Calculated properties

Crystal & Case & Functional & Remark & Result \\
\hline
a-In–Ga–Zn–O with cation ratio In:Ga:Zn = 10:1:1 & O atom (bonded to 2 In and 2 Zn; to 3 In and 1 Zn without the defect; 3.34 Å from the defect) at an O vacancy (charge 0; the missing O was bonded to 4 In; nearest metals In at 1.8 Å, In at 2.0 Å, In at 2.4 Å, In at 2.7 Å and In at 3.9 Å) & LAK on r2SCAN geometries & such values missed their lab check; a learned potential made the glass & ¹⁷O quadrupolar coupling constant C_Q -2.46 MHz \\
amorphous In-Ga-Zn oxide (In:Ga:Zn = 1:4:1) & O atom (neighbours Ga at 1.89 Å (which has 5 O), Ga at 1.97 Å (5 O), Zn at 2.03 Å (4 O), In at 2.29 Å (5 O); 3.65 Å from the defect) at interstitial H (charge -1; as H on metal; nearest metals Ga at 1.8 Å, In at 1.9 Å, Ga at 2.2 Å, Ga at 3.2 Å and Ga at 3.3 Å) & HSE06 on r2SCAN geometries & such values missed their lab check; a learned potential made the glass; usually not the lowest form at this charge; includes a lasting rearrangement of the glass & ¹⁷O quadrupolar coupling constant C_Q 2.91 MHz; asymmetry parameter η of the electric field gradient tensor 0.47 \\
a-In–Ga–Zn–O with cation ratio In:Ga:Zn = 4:1:1 & O atom (bonded to 2 In and 1 Ga at 1.96 to 2.11 Å), non-defective cell, melt-quench realization 6 & HSE06 on r2SCAN geometries & such values missed their lab check; a learned potential made the glass & ¹⁷O quadrupolar coupling constant C_Q 3.40 MHz \\
amorphous In-Ga-Zn oxide (In:Ga:Zn = 2:3:1) & O atom (bonded to 3 In and 1 Ga at 1.87 to 2.41 Å), defect-free, quenched sample 5 & HSE06 on r2SCAN geometries & such values missed their lab check; a learned potential made the glass & ¹⁷O quadrupolar coupling constant C_Q 4.15 MHz \\
amorphous In-Ga-Zn oxide (In:Ga:Zn = 2:1:3) & O atom (bonded to 1 In, 1 Ga and 1 Zn at 1.79 to 2.13 Å), defect-free, quenched sample 3 & r²SCAN & such values missed their lab check; a learned potential made the glass & ¹⁷O quadrupolar coupling constant C_Q 4.67 MHz; asymmetry parameter η of the electric field gradient tensor 0.71 \\
a-In–Ga–Zn–O with cation ratio In:Ga:Zn = 3:2:1 & O atom (bonded to 1 In, 1 Ga and 1 Zn; 3.06 Å from the defect) at an O vacancy (charge +2; the missing O was bonded to 1 In, 1 Ga and 1 Zn; nearest metals In at 2.2 Å, Ga at 2.5 Å, Zn at 2.7 Å, Zn at 2.7 Å and In at 3.5 Å) & LAK on r2SCAN geometries & such values missed their lab check; a learned potential made the glass & ¹⁷O quadrupolar coupling constant C_Q 5.42 MHz \\
amorphous gallium zinc oxide with an atomic Ga:Zn ratio of 5:1 & O atom (bonded to 3 Ga; 2.72 Å from the defect) at an O vacancy (charge 0; the missing O was bonded to 3 Ga; nearest metals Ga at 1.5 Å, Ga at 1.7 Å, Ga at 2.9 Å, Ga at 3.0 Å and Zn at 3.5 Å) & LAK on r2SCAN geometries & such values missed their lab check; a learned potential made the glass & ¹⁷O quadrupolar coupling constant C_Q 5.98 MHz \\
amorphous InGaZnO4 of low density (4.75 g/cm³) & O atom (bonded to 3 Ga; 3.12 Å from the defect) at an O vacancy (charge +2; the missing O was bonded to 2 Ga and 2 Zn; nearest metals Ga at 1.7 Å, Zn at 2.1 Å, Ga at 2.5 Å, Zn at 2.7 Å and Ga at 3.1 Å) & r²SCAN & such values missed their lab check; a learned potential made the glass; includes a lasting rearrangement of the glass & ¹⁷O quadrupolar coupling constant C_Q 4.58 MHz; asymmetry parameter η of the electric field gradient tensor 0.30 \\
amorphous indium zinc oxide with an atomic In:Zn ratio of 1:3 & O atom (bonded to 2 In and 2 Zn; 3.91 Å from the defect) at an O vacancy holding one H (charge -1; as H on metal; the missing O was bonded to 1 In and 3 Zn; nearest metals Zn at 1.5 Å, Zn at 1.9 Å, In at 2.2 Å, Zn at 2.7 Å and Zn at 2.9 Å) & LAK on r2SCAN geometries & such values missed their lab check; a learned potential made the glass; it may ionize in a larger cell; metals trap two of the electrons, and in HSE06 such forms are almost never as stable as charge +1 & ¹⁷O quadrupolar coupling constant C_Q -2.03 MHz \\
amorphous Ga-Zn oxide (Ga:Zn = 2:1) & O atom (bonded to 2 Ga and 1 Zn; 3.98 Å from the defect) at interstitial H (charge -1; as a hydroxyl; nearest metals Ga at 2.4 Å, Zn at 2.5 Å, Zn at 3.1 Å, Ga at 3.1 Å and Zn at 3.2 Å) & r²SCAN & such values missed their lab check; a learned potential made the glass; it may ionize in a larger cell; metals trap two of the electrons & ¹⁷O quadrupolar coupling constant C_Q 5.07 MHz; asymmetry parameter η of the electric field gradient tensor 0.78 \\
amorphous indium gallium oxide with an atomic In:Ga ratio of 2:1 & O atom (bonded to 3 In; to 4 In without the defect; 3.84 Å from the defect) at an O vacancy (charge +2; the missing O was bonded to 4 In; nearest metals In at 2.2 Å, In at 2.3 Å, In at 2.3 Å, In at 2.5 Å and In at 3.6 Å) & LAK on r2SCAN geometries & such values missed their lab check; a learned potential made the glass & ¹⁷O quadrupolar coupling constant C_Q -3.93 MHz \\
amorphous indium zinc oxide with an atomic In:Zn ratio of 1:1 & O atom (bonded to 2 In and 2 Zn at 1.90 to 2.21 Å), non-defective cell, melt-quench realization 5 & HSE06 on r2SCAN geometries & such values missed their lab check; a learned potential made the glass & ¹⁷O quadrupolar coupling constant C_Q -1.34 MHz \\
amorphous gallium zinc oxide with an atomic Ga:Zn ratio of 1:2 & O atom (bonded to 1 Ga and 2 Zn; to 1 Ga and 3 Zn without the defect; 3.24 Å from the defect) at interstitial H (charge -1; as a hydroxyl; nearest metals Ga at 2.5 Å, Zn at 2.6 Å, Zn at 2.7 Å, Zn at 2.8 Å and Ga at 2.8 Å) & HSE06 on r2SCAN geometries & such values missed their lab check; a learned potential made the glass; metals trap two of the electrons, and in HSE06 such forms are almost never as stable as charge +1; the sign means little, as η is near 1 & ¹⁷O quadrupolar coupling constant C_Q -5.13 MHz \\
amorphous In-Ga-Zn oxide (In:Ga:Zn = 1:3:6) & O atom (bonded to 1 Ga and 2 Zn; 2.76 Å from the defect) at interstitial H (charge -1; as H on metal; nearest metals Zn at 1.7 Å, Ga at 1.9 Å, Ga at 2.8 Å, In at 2.8 Å and Zn at 2.9 Å) & HSE06 on r2SCAN geometries & such values missed their lab check; a learned potential made the glass; usually not the lowest form at this charge & ¹⁷O quadrupolar coupling constant C_Q -3.82 MHz \\
amorphous indium zinc oxide with an atomic In:Zn ratio of 1:5 & O atom (bonded to 1 In and 3 Zn; 2.83 Å from the defect) at an O vacancy (charge 0; the missing O was bonded to 1 In and 3 Zn; nearest metals Zn at 1.7 Å, Zn at 1.7 Å, Zn at 1.7 Å, In at 2.5 Å and In at 3.4 Å) & r²SCAN & such values missed their lab check; a learned potential made the glass & ¹⁷O quadrupolar coupling constant C_Q 0.93 MHz; asymmetry parameter η of the electric field gradient tensor 0.46 \\
amorphous In-Ga-Zn oxide (In:Ga:Zn = 2:1:2) & O atom (bonded to 1 In, 1 Ga and 1 Zn; 2.76 Å from the defect) at an O vacancy (charge +2; the missing O was bonded to 1 In, 1 Ga and 1 Zn; nearest metals Ga at 1.9 Å, Zn at 2.0 Å, In at 2.6 Å, Ga at 3.3 Å and Ga at 3.3 Å) & LAK on r2SCAN geometries & such values missed their lab check; a learned potential made the glass; includes a lasting rearrangement of the glass & ¹⁷O quadrupolar coupling constant C_Q 4.61 MHz \\